Computed values

When Sn3Ge7C2 (Cm) is calculated with PET-OMAD-S (machine-learned potential) (remark: doubtful: it relaxed to a cell whose proportions differ from the given one's by over 8%), the formation energy is 0.42 eV/atom.
When Fe3Si2 (R-3m) is calculated with AM05, the formation energy is -0.40 eV/atom.
We ran HSE06 on trigonal In2Si7 (P-31m) (remark: doubtful: it includes the strain energy of another functional's geometry) and found that its formation energy is 0.69 eV/atom.
We ran HSE06+D3(BJ) on hexagonal WTiS4 (P-6m2) (remark: doubtful: it includes the strain energy of another functional's geometry) and found that its formation energy is -1.16 eV/atom.
We ran PBEsol on orthorhombic Cu2CdGeSe2Te2 (Fmm2) and found that its formation energy is -0.21 eV/atom.
When rhombohedral Tl4CsH5 (R-3m) is calculated with LDA (remark: doubtful: it includes the strain energy of another functional's geometry), the formation energy is 0.16 eV/atom.
We ran MACE-MPA-0 (machine-learned potential) on tetragonal Pt2AuAl (P4/mmm) and found that its formation energy is -0.62 eV/atom.
We ran mBEEF on W2MoTiTe8 (P3m1) (remark: doubtful: it includes the strain energy of another functional's geometry) and found that its formation energy is -0.25 eV/atom.
When hexagonal Y2ZrCu6 (P6/mmm) is calculated with HSE06 (remark: doubtful: it includes the strain energy of another functional's geometry), the formation energy is -0.14 eV/atom.
When CuAlTe2 (Pmn21) is calculated with SevenNet-0 (machine-learned potential), the formation energy is -0.32 eV/atom.
When La2ScAg (I4/mmm) is calculated with RPA@r2SCAN (remark: doubtful: it includes the strain energy of another functional's geometry), the formation energy is -0.05 eV/atom.
We ran r2SCAN on orthorhombic Gd2YMn4Sn4 (Immm) (remark: not the ground state; doubtful: it includes the strain energy of another functional's geometry) and found that its formation energy is -0.41 eV/atom.